CdZn4S3Te2 (space group Imm2) by r2SCAN+D3(BJ)-ATM -> volume 24 Å³/atom
Tl2PbHfS4 (space group C2/c), neutral Pb_Tl defect, 32-atom supercell, elemental reference states by MACE-MPA-0 (machine-learned potential) -> formation energy 0.6 eV
In4AsSb3(010) (space group C2/m), film thickness 6.2 Å by DFT (PBEsol) -> work function 4.3 eV
CuGa4Al (space group I4/mcm), neutral Va_Cu defect, 24-atom supercell, elemental reference states by PET-OMat-S (machine-learned potential) -> formation energy 0.5 eV
Ta2MoFe (space group Fm-3m) by EAM (force field) -> volume 15 Å³/atom
Ge5Si7 (space group P2), neutral Va_Si defect (site 3 of 5), 48-atom supercell, Ge-rich conditions by SevenNet-l3i5 (machine-learned potential) -> formation energy 1.9 eV
beta-Ni2P2O7 by PBEsol+SOC (remark: not the ground state) -> largest spin moment on one atom 1.628 μB, largest orbital moment on one atom, in size 0.184 μB
NiV2S4 (space group C2/m) by HSE06 hybrid DFT -> theoretical band gap 0.0 eV
Sc3Ni4Ge4 (space group Immm) by DFT (PBEsol) -> density of states within about 0.4 eV of the Fermi level 0.552 states/eV per atom
Nb2GaC MAX phase, Zr_Nb defect, 1/16 substitution by DFT (PBEsol) -> substitution energy -0.4 eV
W3MoS2Se4Te2 (space group P3m1), Br substituting for Se (site 3 of 4), 1 in 12 by DFT-LDA (remark: doubtful) -> net spin moment of the cell 0.001 μB, largest spin moment on one atom 0.000 μB
Ca4LuB3O10 (space group Cm), Ge substituting for B (site 2 of 2), 1 in 6 by r2SCAN+D3(BJ)-ATM -> substitution energy 5.0 eV
MgSnZn2O4(010) (space group Cm), film thickness 8.4 Å by DFT (PBEsol) -> surface energy 0.5 J/m2
D022 TiAl3, As_Al defect (site 1 of 2), 1/27 substitution by DFT (PBEsol) -> density of states within about 0.4 eV of the Fermi level 0.385 states/eV per atom
TiAu2 (space group I4/mmm) by r2SCAN+D3(BJ)-ATM -> formation energy -0.5 eV/atom
IrCo2Ag (space group R-3m), (11-20) surface, 4.0 Å film by DFT (PBEsol) -> work function 4.6 eV